Simulation summary

Compound & Case & Method & Remark & Orders of magnitude in uptake-rate ratio, TiN(100) over SiO$_2$, at 150 °C \\
\hline
clean TiN(100) vs. a-SiO$_2$ with 4.1 OH/nm² & initial uptake of Mo(C6H6)2 after the inhibitor acetic acid (100 Pa; a full layer wherever it stays), at 10 Pa precursor & transition-state theory on rev-vdW-DF2//r²SCAN+rVV10 (no better than guessing on published processes) & this method missed its lab check on sticking probabilities; first steps on ideal surfaces, not a film's selectivity; one patch of a glass that a learned potential made; the slab has a lower form; this approach missed its lab check on selectivity; uptake on SiO2 is rough; uptake on TiN(100) is rough & -23.8 \\